DFT results

formula & system & method & ω at 50% κ_ph accumulation [1/cm] & ω at 90% κ_ph accumulation [1/cm] \\
\hline
alpha-praseodymium metaborate & at 600 K & DFT-r2SCAN & 102 & 768 \\